Formula; Symmetry; System; Functional; Result
RbIBr2; P21/m; -; r2SCAN+rVV10; "lowest optical phonon frequency at Γ 12 1/cm; highest Γ-point phonon frequency including LO–TO splitting 203 1/cm"
anti-Th3P4-type Bi3La4; -; -; r²SCAN; heat of formation -1.12 eV/atom
hexagonal Al3Mn2Th; P6/mmm, hexagonal; -; GGA-PBE; net spin moment 0.00 μ_B/atom
rhombohedral TlAsSe2; R-3m, rhombohedral; -; HSE; computed minimum direct band gap 0.50 eV
rhombohedral ordered Sn0.2Ge0.8Te; R3m, rhombohedral; temperature: 600, bands: hse06, doping: 19; r2SCAN's bands fitted to HSE06's (with spin-orbit coupling); signed HSE06+SOC energy gap of the underlying bands (negative = overlap) 0.44 eV
Ti2CN; R-3m; -; LDA; "1/α at 30.4 nm (TDDFT) 14.7 nm; 1/α at 58.4 nm (TDDFT) 5.8 nm; reflectivity at 30.4 nm (TDDFT) 0.89 %; reflectivity at 58.4 nm (TDDFT) 25.6 %"
LaCuAsI; P-3m1; -; r²SCAN; "D_calc 5.84 g cm⁻³; decomposition energy ΔEd (compound minus competing phases) 46 meV/atom; cohesive energy 4.18 eV/atom"
monoclinic NbS2Br2; C2/m, monoclinic; -; HSE06+D3; "computed minimum direct band gap 2.34 eV; D_calc 4.58 g cm⁻³"